{"compound": "La2Co3Ni", "space_group": "R-3m", "method": "r2SCAN + SOC", "magnetic anisotropy energy density [MJ/m³]": 0.73, "magnetocrystalline energy [meV per magnetic atom]": 0.15}
{"compound": "Ti6MnCo5", "space_group": "Immm", "method": "r2SCAN + SOC", "magnetic anisotropy energy density [MJ/m³]": 0.0046}
{"compound": "HfTa3Mn8", "space_group": "P3m1", "method": "r2SCAN + SOC", "magnetic anisotropy energy density [MJ/m³]": 1.15, "magnetocrystalline energy [meV per magnetic atom]": 0.16, "μ₀H_a [T]": 8.2, "magnetic hardness parameter κ": 3.42, "theoretical maximum energy product [kJ/m³]": 25}
{"compound": "Y2MgMnC", "space_group": "P4/mmm", "method": "r2SCAN + SOC", "magnetic anisotropy energy density [MJ/m³]": -0.19, "magnetocrystalline energy [meV per magnetic atom]": -0.12}
{"compound": "Co2Ni9Zn", "space_group": "P4/mmm", "method": "r2SCAN + SOC", "magnetic anisotropy energy density [MJ/m³]": 0.64, "magnetocrystalline energy [meV per magnetic atom]": 0.047, "μ₀H_a [T]": 1.8, "magnetic hardness parameter κ": 1.01, "theoretical maximum energy product [kJ/m³]": 158}
{"compound": "Ta5Mn6Al", "space_group": "Immm", "method": "r2SCAN + SOC", "magnetic anisotropy energy density [MJ/m³]": 0.37, "magnetocrystalline energy [meV per magnetic atom]": 0.19}
{"compound": "Hf3Fe8Ge", "space_group": "R3m", "method": "r2SCAN + SOC", "magnetic anisotropy energy density [MJ/m³]": -0.35, "magnetocrystalline energy [meV per magnetic atom]": -0.046}
{"compound": "MnTaO4", "space_group": "P2/c", "method": "r2SCAN + SOC", "magnetic anisotropy energy density [MJ/m³]": 0.11, "magnetocrystalline energy [meV per magnetic atom]": 0.044}
{"compound": "LaFe2B6", "space_group": "Immm", "method": "r2SCAN + SOC", "magnetic anisotropy energy density [MJ/m³]": 0.33, "magnetocrystalline energy [meV per magnetic atom]": 0.086}
{"compound": "V5Au", "space_group": "Cmmm", "method": "r2SCAN + SOC", "magnetic anisotropy energy density [MJ/m³]": 0.31, "magnetocrystalline energy [meV per magnetic atom]": 0.055}
{"compound": "Y2Co3Ga5", "space_group": "Ibam", "method": "r2SCAN + SOC", "magnetic anisotropy energy density [MJ/m³]": 0.42, "magnetocrystalline energy [meV per magnetic atom]": 0.14}
{"compound": "Ni14AlP", "space_group": "P4/mmm", "method": "r2SCAN + SOC", "magnetic anisotropy energy density [MJ/m³]": -0.071, "magnetocrystalline energy [meV per magnetic atom]": -0.0062}
{"compound": "Fe3Ni12Ga", "space_group": "P4/mmm", "method": "r2SCAN + SOC", "magnetic anisotropy energy density [MJ/m³]": -0.12, "magnetocrystalline energy [meV per magnetic atom]": -0.0090}
{"compound": "Mn2FeIr9", "space_group": "P4/mmm", "method": "r2SCAN + SOC", "magnetic anisotropy energy density [MJ/m³]": -7.91, "magnetocrystalline energy [meV per magnetic atom]": -2.7}
{"compound": "Hf6MnIn2", "space_group": "P-62m", "method": "r2SCAN + SOC", "magnetic anisotropy energy density [MJ/m³]": 0.53, "magnetocrystalline energy [meV per magnetic atom]": 0.63}
{"compound": "Fe14AlSi", "space_group": "P4/mmm", "method": "r2SCAN + SOC", "magnetic anisotropy energy density [MJ/m³]": 0.023, "magnetocrystalline energy [meV per magnetic atom]": 0.0019}
{"compound": "Cr2Se3", "space_group": "C2/m", "method": "r2SCAN + SOC", "magnetic anisotropy energy density [MJ/m³]": 0.51, "magnetocrystalline energy [meV per magnetic atom]": 0.16, "μ₀H_a [T]": 1.8, "magnetic hardness parameter κ": 1.14, "theoretical maximum energy product [kJ/m³]": 97}
{"compound": "MoCo2Pt", "space_group": "I-4m2", "method": "r2SCAN + SOC", "magnetic anisotropy energy density [MJ/m³]": 0.081, "magnetocrystalline energy [meV per magnetic atom]": 0.013}
{"compound": "CoIrZnGe", "space_group": "F-43m", "method": "r2SCAN + SOC", "magnetic anisotropy energy density [MJ/m³]": -6.15, "magnetocrystalline energy [meV per magnetic atom]": -2.0}
{"compound": "Ti4NiAu", "space_group": "P4/mmm", "method": "r2SCAN + SOC", "magnetic anisotropy energy density [MJ/m³]": -0.012, "magnetocrystalline energy [meV per magnetic atom]": -0.0023}
{"compound": "Zr2CrSi2", "space_group": "C2/m", "method": "r2SCAN + SOC", "magnetic anisotropy energy density [MJ/m³]": 0.22, "magnetocrystalline energy [meV per magnetic atom]": 0.12}
{"compound": "Ti2CoIr2PdAl2", "space_group": "P-4m2", "method": "r2SCAN + SOC", "magnetic anisotropy energy density [MJ/m³]": -1.08, "magnetocrystalline energy [meV per magnetic atom]": -0.76}
{"compound": "Cr3N", "space_group": "C2221", "method": "r2SCAN + SOC", "magnetic anisotropy energy density [MJ/m³]": 0.39, "magnetocrystalline energy [meV per magnetic atom]": 0.037}
{"compound": "CrFeRh6", "space_group": "P4/mmm", "method": "r2SCAN + SOC", "magnetic anisotropy energy density [MJ/m³]": -0.44, "magnetocrystalline energy [meV per magnetic atom]": -0.15}